Relaxed structures from a DFT study of Be on Si's site at the C core of the Lomer edge dislocation in SiC (F-43m)

They can include metastable forms and reference structures, such as a clean host or a free molecule. Learned potentials proposed many of the starting structures, and made any amorphous part.

The defect in the dipole's cell (BeC280Si279, charge -1, net moment 1 μB), relaxed in r2SCAN:
560
Lattice="15.3561 -15.482 -1.5404 15.3562 15.482 1.5401 0 0 12.3218" pbc="T T T"
Si 15.298 -13.819 0.002
C 13.908 -12.656 0.001
C 16.966 -12.726 0.001
Si 15.744 -9.399 0.001
Si 18.826 -9.443 0.001
Si 12.736 -9.324 0.001
Si 9.73 -9.212 0
C 20.432 -8.354 0
C 14.277 -8.262 0.001
C 17.314 -8.305 0
C 8.188 -8.192 -0.001
C 11.272 -8.204 0
Si 6.649 -5.163 -0.001
Si 9.726 -5.163 0
Si 12.734 -5.073 0
Si 15.731 -4.99 0
Si 18.821 -4.949 0
Si 21.968 -4.879 0.001
Si 25.121 -4.879 0.001
C 8.187 -4.176 0
C 5.178 -4.058 0
C 11.196 -4.058 0
C 14.164 -3.906 0
C 17.215 -3.861 0
C 20.339 -3.793 0
C 26.747 -3.793 0.003
C 23.543 -3.695 0.001
Si 7.036 -1.039 0
Si 9.336 -1.039 0
Si 4.172 -0.678 0
Si 12.198 -0.677 0
Si 1.116 -0.582 0.002
Si 15.251 -0.583 0
Si 18.355 -0.517 0
Si 28.713 -0.509 0.006
Si 21.534 -0.37 0.002
Si 25.518 -0.353 0.029
C 15.062 -14.908 1.542
Si 14.064 -11.566 1.536
Si 17.118 -11.632 1.54
C 18.76 -10.561 1.541
C 15.664 -10.489 1.541
C 12.681 -10.365 1.548
Si 8.188 -7.185 1.539
Si 11.272 -7.189 1.54
Si 14.286 -7.197 1.541
Si 17.324 -7.194 1.541
Si 20.435 -7.204 1.541
Si 23.544 -7.208 1.541
C 6.641 -6.175 1.54
C 9.734 -6.175 1.54
C 12.778 -6.117 1.541
C 15.788 -6.082 1.541
C 18.867 -6.076 1.541
C 21.989 -6.037 1.541
Si 8.187 -3.174 1.54
Si 5.249 -3.017 1.54
Si 11.124 -3.017 1.54
Si 14.041 -2.822 1.54
Si 17.097 -2.76 1.54
Si 20.258 -2.668 1.541
Si 26.824 -2.664 1.545
Si 23.547 -2.535 1.542
C 6.77 -2.048 1.54
C 9.603 -2.048 1.54
C 3.928 -1.759 1.54
C 12.445 -1.758 1.54
C 15.464 -1.671 1.54
C 18.558 -1.614 1.54
C 28.522 -1.612 1.543
C 21.768 -1.485 1.541
C 25.308 -1.488 1.548
Si 6.231 1.435 1.54
Si 10.142 1.435 1.54
Si 3.041 1.597 1.541
Si 13.331 1.597 1.54
Si 16.428 1.661 1.54
Si 19.465 1.755 1.539
Si 27.581 1.775 1.55
Si 22.35 2.09 1.536
C 8.189 2.409 1.541
C 4.779 2.655 1.541
C 11.597 2.655 1.54
C 14.767 2.756 1.54
C 17.827 2.825 1.539
C 20.739 3.026 1.53
C 23.595 3.317 1.53
Si 6.622 5.945 1.541
Si 9.754 5.945 1.541
Si 12.905 6.039 1.541
Si 15.988 6.083 1.54
Si 19.001 6.158 1.538
Si 22.009 6.267 1.538
C 8.188 7.109 1.541
C 11.3 7.127 1.541
C 14.42 7.175 1.541
C 17.458 7.215 1.54
C 20.464 7.273 1.539
Si 18.996 10.409 1.54
Si 12.909 10.534 1.542
Si 15.998 10.493 1.541
C 14.515 11.621 1.542
C 17.566 11.575 1.54
C 26.376 3.073 1.553
Be 24.876 2.226 1.731
Si 23.561 4.27 3.048
Si 15.306 -13.82 3.08
C 13.912 -12.652 3.081
C 16.966 -12.725 3.081
Si 15.744 -9.398 3.08
Si 18.826 -9.443 3.081
Si 12.737 -9.319 3.081
Si 9.73 -9.209 3.077
C 20.432 -8.354 3.081
C 14.278 -8.261 3.084
C 17.313 -8.305 3.081
C 8.188 -8.191 3.081
C 11.271 -8.203 3.083
Si 6.649 -5.162 3.08
Si 9.726 -5.162 3.08
Si 12.734 -5.072 3.081
Si 15.732 -4.99 3.081
Si 18.822 -4.949 3.081
Si 21.968 -4.879 3.081
Si 25.121 -4.879 3.082
C 8.187 -4.175 3.08
C 5.177 -4.058 3.08
C 11.197 -4.057 3.081
C 14.164 -3.906 3.081
C 17.215 -3.861 3.081
C 20.339 -3.793 3.081
C 26.747 -3.794 3.083
C 23.543 -3.695 3.082
Si 7.036 -1.039 3.08
Si 9.336 -1.039 3.08
Si 4.173 -0.678 3.081
Si 12.199 -0.677 3.08
Si 1.118 -0.582 3.081
Si 15.252 -0.583 3.08
Si 18.359 -0.516 3.079
Si 28.719 -0.509 3.082
Si 21.555 -0.36 3.079
Si 25.514 -0.333 3.072
C 5.896 0.377 3.081
C 10.478 0.377 3.081
C 2.796 0.514 3.081
C 13.577 0.515 3.08
C 16.666 0.575 3.08
C 19.764 0.668 3.08
C 27.315 0.67 3.087
C 22.745 1.049 3.074
C 24.34 1.057 3.073
Si 8.188 3.577 3.081
Si 4.905 3.761 3.081
Si 11.47 3.761 3.081
Si 14.613 3.849 3.08
Si 17.668 3.914 3.078
Si 20.629 4.089 3.066
Si 26.477 4.093 3.059
C 6.596 4.782 3.081
C 9.78 4.782 3.081
C 12.973 4.92 3.081
C 16.072 4.99 3.08
C 19.064 5.101 3.075
C 22.023 5.267 3.078
C 25.079 5.28 3.085
Si 11.297 8.278 3.081
Si 14.407 8.288 3.081
Si 17.446 8.284 3.079
Si 20.462 8.292 3.078
C 9.743 9.444 3.082
C 12.865 9.405 3.082
C 15.944 9.398 3.081
C 18.955 9.363 3.08
Si 14.629 12.726 3.082
Si 17.687 12.66 3.081
C 16.263 13.811 3.081
C 15.064 -14.907 4.622
Si 14.068 -11.566 4.62
Si 17.119 -11.633 4.621
C 18.759 -10.561 4.621
C 15.662 -10.49 4.622
C 12.675 -10.373 4.623
Si 8.188 -7.183 4.619
Si 11.272 -7.187 4.621
Si 14.286 -7.196 4.622
Si 17.324 -7.194 4.621
Si 20.435 -7.204 4.621
Si 23.544 -7.208 4.622
C 6.64 -6.174 4.62
C 9.734 -6.173 4.621
C 12.778 -6.116 4.622
C 15.788 -6.081 4.622
C 18.867 -6.076 4.621
C 21.989 -6.037 4.622
Si 8.187 -3.174 4.62
Si 5.249 -3.016 4.62
Si 11.124 -3.016 4.62
Si 14.041 -2.822 4.621
Si 17.098 -2.759 4.621
Si 20.261 -2.666 4.621
Si 26.824 -2.663 4.622
Si 23.552 -2.534 4.622
C 6.77 -2.048 4.62
C 9.603 -2.047 4.62
C 3.928 -1.759 4.621
C 12.445 -1.758 4.621
C 15.465 -1.67 4.621
C 18.56 -1.613 4.62
C 28.525 -1.613 4.622
C 21.773 -1.484 4.62
C 25.314 -1.486 4.62
Si 6.231 1.435 4.621
Si 10.141 1.435 4.621
Si 3.043 1.597 4.621
Si 13.33 1.597 4.62
Si 16.422 1.661 4.62
Si 19.446 1.756 4.617
Si 27.638 1.759 4.617
Si 22.265 2.085 4.603
Si 24.832 2.081 4.583
C 8.188 2.409 4.621
C 4.778 2.655 4.621
C 11.596 2.655 4.621
C 14.764 2.756 4.621
C 17.819 2.828 4.62
C 20.706 3.045 4.614
C 26.384 3.052 4.62
C 23.546 3.325 4.612
Si 6.622 5.945 4.621
Si 9.754 5.945 4.621
Si 12.905 6.039 4.621
Si 15.988 6.083 4.62
Si 19.001 6.158 4.615
Si 22.008 6.269 4.614
C 8.188 7.109 4.622
C 11.3 7.127 4.621
C 14.419 7.175 4.621
C 17.458 7.214 4.619
C 20.464 7.274 4.619
Si 18.996 10.409 4.62
Si 12.909 10.534 4.622
Si 15.998 10.493 4.621
C 14.515 11.621 4.622
C 17.566 11.575 4.621
Si 23.547 4.284 6.15
Si 15.307 -13.821 6.162
C 13.912 -12.653 6.163
C 16.966 -12.725 6.162
Si 15.743 -9.399 6.162
Si 18.825 -9.443 6.162
Si 12.734 -9.322 6.163
Si 9.728 -9.209 6.16
C 20.431 -8.354 6.161
C 14.275 -8.264 6.162
C 17.312 -8.305 6.162
C 8.187 -8.193 6.16
C 11.27 -8.205 6.161
Si 6.649 -5.161 6.16
Si 9.725 -5.161 6.161
Si 12.735 -5.071 6.161
Si 15.732 -4.989 6.162
Si 18.822 -4.949 6.161
Si 21.968 -4.879 6.162
Si 25.122 -4.88 6.162
C 8.187 -4.175 6.161
C 5.177 -4.058 6.161
C 11.197 -4.056 6.161
C 14.165 -3.905 6.161
C 17.216 -3.861 6.161
C 20.34 -3.793 6.161
C 26.748 -3.794 6.163
C 23.544 -3.696 6.162
Si 7.036 -1.039 6.161
Si 9.336 -1.039 6.161
Si 4.174 -0.678 6.161
Si 12.198 -0.677 6.161
Si 1.12 -0.583 6.162
Si 15.252 -0.583 6.161
Si 18.359 -0.516 6.16
Si 28.725 -0.515 6.162
Si 21.557 -0.365 6.157
Si 25.531 -0.363 6.156
C 5.896 0.377 6.161
C 10.478 0.377 6.161
C 2.796 0.514 6.162
C 13.577 0.515 6.161
C 16.666 0.575 6.16
C 19.763 0.671 6.159
C 27.323 0.673 6.164
C 22.733 1.066 6.153
C 24.361 1.071 6.159
Si 8.187 3.577 6.161
Si 4.905 3.761 6.161
Si 11.469 3.761 6.161
Si 14.611 3.849 6.161
Si 17.662 3.916 6.159
Si 20.615 4.097 6.153
Si 26.475 4.097 6.156
C 6.596 4.782 6.162
C 9.779 4.782 6.161
C 12.972 4.92 6.161
C 16.069 4.991 6.16
C 19.057 5.106 6.158
C 22.015 5.269 6.158
C 25.074 5.272 6.16
Si 11.297 8.278 6.162
Si 14.407 8.288 6.161
Si 17.446 8.284 6.159
Si 20.46 8.294 6.158
C 9.743 9.444 6.162
C 12.864 9.405 6.162
C 15.944 9.398 6.16
C 18.954 9.364 6.16
Si 14.63 12.725 6.162
Si 17.688 12.66 6.161
C 16.265 13.811 6.162
C 15.062 -14.907 7.703
Si 14.066 -11.567 7.706
Si 17.118 -11.633 7.703
C 18.758 -10.562 7.702
C 15.661 -10.491 7.703
C 12.674 -10.374 7.704
Si 8.188 -7.184 7.7
Si 11.272 -7.187 7.701
Si 14.286 -7.197 7.702
Si 17.324 -7.194 7.702
Si 20.435 -7.205 7.702
Si 23.544 -7.208 7.702
C 6.64 -6.174 7.7
C 9.734 -6.174 7.7
C 12.778 -6.116 7.701
C 15.787 -6.082 7.701
C 18.867 -6.077 7.701
C 21.988 -6.038 7.702
Si 8.187 -3.174 7.701
Si 5.249 -3.016 7.701
Si 11.124 -3.016 7.701
Si 14.041 -2.822 7.701
Si 17.098 -2.759 7.701
Si 20.259 -2.667 7.701
Si 26.827 -2.666 7.703
Si 23.547 -2.537 7.702
C 6.77 -2.048 7.701
C 9.603 -2.047 7.701
C 3.928 -1.759 7.702
C 12.445 -1.758 7.701
C 15.465 -1.67 7.701
C 18.56 -1.613 7.701
C 28.525 -1.613 7.703
C 21.773 -1.481 7.701
C 25.313 -1.481 7.704
Si 6.231 1.435 7.702
Si 10.141 1.435 7.701
Si 3.043 1.597 7.702
Si 13.329 1.597 7.701
Si 16.421 1.661 7.7
Si 19.443 1.757 7.699
Si 27.642 1.757 7.703
Si 22.259 2.088 7.692
Si 24.832 2.091 7.696
C 8.188 2.409 7.702
C 4.778 2.655 7.702
C 11.596 2.655 7.701
C 14.764 2.756 7.701
C 17.817 2.828 7.7
C 20.702 3.048 7.697
C 26.385 3.052 7.705
C 23.543 3.327 7.698
Si 6.621 5.945 7.702
Si 9.753 5.945 7.702
Si 12.904 6.039 7.702
Si 15.986 6.084 7.701
Si 18.996 6.161 7.698
Si 22.004 6.273 7.697
C 8.188 7.109 7.702
C 11.3 7.127 7.702
C 14.418 7.176 7.701
C 17.456 7.216 7.7
C 20.461 7.275 7.699
Si 18.996 10.409 7.7
Si 12.909 10.533 7.703
Si 15.999 10.492 7.701
C 14.515 11.62 7.702
C 17.566 11.575 7.701
Si 15.303 -13.821 9.245
C 13.907 -12.654 9.245
C 16.964 -12.726 9.243
Si 15.743 -9.399 9.244
Si 18.825 -9.443 9.242
Si 12.734 -9.322 9.247
Si 9.73 -9.208 9.244
C 20.432 -8.354 9.242
C 14.276 -8.263 9.241
C 17.312 -8.305 9.242
C 8.188 -8.192 9.238
C 11.271 -8.203 9.239
Si 6.649 -5.162 9.241
Si 9.725 -5.162 9.241
Si 12.734 -5.072 9.242
Si 15.731 -4.99 9.242
Si 18.821 -4.95 9.241
Si 21.968 -4.88 9.242
Si 25.121 -4.88 9.243
C 8.187 -4.175 9.241
C 5.178 -4.058 9.241
C 11.196 -4.057 9.241
C 14.164 -3.906 9.241
C 17.215 -3.861 9.241
C 20.339 -3.793 9.24
C 26.747 -3.793 9.243
C 23.544 -3.695 9.243
Si 7.036 -1.039 9.241
Si 9.336 -1.039 9.241
Si 4.173 -0.678 9.242
Si 12.198 -0.677 9.242
Si 1.119 -0.583 9.243
Si 15.252 -0.583 9.241
Si 18.358 -0.517 9.241
Si 28.724 -0.515 9.245
Si 21.553 -0.365 9.242
Si 25.531 -0.363 9.249
C 5.895 0.377 9.242
C 10.478 0.377 9.242
C 2.796 0.514 9.242
C 13.576 0.515 9.241
C 16.665 0.575 9.241
C 19.762 0.671 9.24
C 27.32 0.672 9.245
C 22.731 1.066 9.234
C 24.352 1.068 9.236
Si 8.187 3.577 9.242
Si 4.904 3.761 9.242
Si 11.469 3.761 9.242
Si 14.61 3.849 9.241
Si 17.661 3.916 9.241
Si 20.611 4.1 9.238
Si 23.544 4.289 9.241
C 6.596 4.782 9.242
C 9.779 4.782 9.242
C 12.972 4.92 9.242
C 16.068 4.991 9.241
C 19.054 5.108 9.239
C 22.012 5.272 9.238
C 25.073 5.272 9.241
Si 11.297 8.278 9.242
Si 14.407 8.288 9.242
Si 17.446 8.284 9.241
Si 20.46 8.294 9.24
C 9.743 9.444 9.243
C 12.865 9.405 9.243
C 15.944 9.398 9.242
C 18.954 9.363 9.24
Si 14.631 12.724 9.243
Si 17.688 12.66 9.242
C 16.265 13.811 9.242
Si 26.474 4.098 9.251
C 15.058 -14.908 10.783
Si 14.061 -11.567 10.789
Si 17.117 -11.633 10.784
C 18.759 -10.561 10.782
C 15.662 -10.49 10.783
C 12.674 -10.371 10.78
Si 8.188 -7.186 10.781
Si 11.272 -7.189 10.782
Si 14.286 -7.197 10.782
Si 17.324 -7.194 10.782
Si 20.435 -7.204 10.782
Si 23.544 -7.208 10.782
C 6.641 -6.175 10.781
C 9.734 -6.174 10.781
C 12.778 -6.117 10.781
C 15.788 -6.082 10.782
C 18.867 -6.076 10.781
C 21.988 -6.037 10.782
Si 8.187 -3.174 10.781
Si 5.249 -3.017 10.781
Si 11.124 -3.017 10.782
Si 14.041 -2.822 10.782
Si 17.097 -2.76 10.781
Si 20.257 -2.669 10.78
Si 26.828 -2.666 10.785
Si 23.547 -2.536 10.784
C 6.77 -2.048 10.781
C 9.603 -2.048 10.782
C 3.928 -1.759 10.782
C 12.445 -1.758 10.782
C 15.464 -1.671 10.781
C 18.558 -1.614 10.781
C 28.524 -1.612 10.785
C 21.768 -1.485 10.78
C 25.314 -1.484 10.786
Si 6.23 1.435 10.782
Si 10.141 1.435 10.782
Si 3.041 1.597 10.783
Si 13.329 1.597 10.782
Si 16.42 1.661 10.781
Si 19.442 1.756 10.781
Si 27.631 1.756 10.793
Si 22.252 2.096 10.775
Si 24.823 2.101 10.8
C 8.188 2.409 10.782
C 4.777 2.655 10.782
C 11.596 2.655 10.782
C 14.763 2.756 10.781
C 17.816 2.828 10.781
C 20.697 3.05 10.776
C 26.38 3.051 10.793
C 23.536 3.333 10.781
Si 6.621 5.945 10.782
Si 9.754 5.945 10.782
Si 12.905 6.039 10.782
Si 15.987 6.083 10.782
Si 18.999 6.159 10.782
Si 22.007 6.27 10.784
C 8.188 7.109 10.782
C 11.3 7.127 10.783
C 14.419 7.175 10.782
C 17.457 7.215 10.781
C 20.463 7.274 10.78
Si 18.996 10.409 10.781
Si 12.909 10.533 10.783
Si 15.998 10.493 10.782
C 14.515 11.621 10.783
C 17.566 11.575 10.782
C 24.257 0.971 12.2
C 5.895 0.376 12.322
C 10.478 0.377 12.322
C 2.794 0.514 12.323
C 13.576 0.515 12.322
C 16.664 0.575 12.321
C 19.76 0.666 12.319
C 27.301 0.669 12.328
C 22.736 1.034 12.286
Si 8.187 3.577 12.322
Si 4.905 3.761 12.323
Si 11.469 3.761 12.322
Si 14.612 3.849 12.322
Si 17.667 3.915 12.323
Si 20.626 4.094 12.326
Si 23.562 4.273 12.347
C 6.596 4.782 12.322
C 9.78 4.782 12.322
C 12.973 4.92 12.322
C 16.071 4.99 12.322
C 19.062 5.103 12.321
C 22.022 5.268 12.317
C 25.078 5.281 12.317
Si 11.297 8.278 12.323
Si 14.407 8.288 12.323
Si 17.446 8.284 12.322
Si 20.461 8.293 12.321
C 9.743 9.444 12.323
C 12.865 9.405 12.323
C 15.944 9.398 12.322
C 18.954 9.363 12.321
Si 14.63 12.725 12.324
Si 17.687 12.66 12.322
C 16.264 13.811 12.323
Si 26.466 4.087 12.361
